First-principles data

With DFT-PBEsol, we obtain for C1 In5 N4 [I4/m, #87] a volume of 12.7 Å³ per atom.
Calculations on Ca2Ti2SnO8 [C2/m] (-1.5% uniaxial strain along [001]) with rigid-ion Morse (force field) yield a volume of 13.1 Å³ per atom.
Calculations on Ag1 Al8 Gd2 Ge4 Pt1 [C2/m, #12] with DFT-r2SCAN yield a volume of 19.8 Å³ per atom.
Calculations on LaAuGa6 [P4/mmm] (-1.5% biaxial strain in the (001) plane) with DFT-PBEsol yield a volume of 19.2 Å³ per atom.